Computed values

formula; space group; case; theory; remark; result
triclinic SrNS4; P-1; -; DFT-PBEsol; -; "crystal density 3.139 g/cc; average nearest-neighbor distance 1.976 Å; lattice parameter a 5.425 Å; cell length b 5.689 Å; lattice parameter c 8.226 Å; ⟨d⟩ from the N site to its 4 NNs 2.024 Å"
tetragonal AuCu2Li; I-4m2; -; DFT-r2SCAN; -; "lattice parameter a 3.751 Å; lattice parameter c 7.471 Å; crystal density 10.46 g/cc; average nearest-neighbor distance 2.647 Å; smallest first-neighbour distance of gold 2.647 Å; d_max from Au to its first coordination shell 2.652 Å"
orthorhombic Ag2GeSiTe4; Fmm2; -1% uniaxial strain parallel to [001]; DFT-r2SCAN; doubtful: the gap is so narrow that the bands may be crossed or inverted; computed minimum direct band gap 0.201 eV
trigonal Hf2FeCu3Al2; P3m1; -; HISS; -; density of electronic states g(E) within roughly 0.2 eV on either side of the Fermi level 0.631 states/eV per atom